First-principles data

Formula; Symmetry; Theory; Remark; Energy of mixing ΔE_mix (reference states: BaTa2S6 and BaTa2Se6, both in space group C2/m) [meV atom⁻¹]
monoclinic BaS3Se3Ta2; Cm, monoclinic; optB88-vdW; doubtful: it includes the strain energy of another functional's geometry; -23.00